trigonal CsBa2InPa2O9 in P-3m1, no. 164, temperature: 300 by self-consistent phonons (a learned potential corrected by r2SCAN, on DFT's structure as the potential relaxed it when warm) => lowest static frequency in the superlattice at 300 K by SCPH in a potential corrected to r2SCAN 39 cm⁻¹, static frequency of the softest mode that doubles the cell at 300 K by SCPH in a potential corrected to r2SCAN 39 cm⁻¹, static frequency of the lowest optical mode at Γ at 300 K by SCPH in a potential corrected to r2SCAN 67 cm⁻¹, static frequency of the lowest optical mode at Γ, if it's polar, at 300 K by SCPH in a potential corrected to r2SCAN 67 cm⁻¹, anharmonicity σ at 300 K by SCPH in a potential corrected to r2SCAN 0.22, volume at 300 K by SCPH in a potential corrected to r2SCAN 16.76 Å³ per atom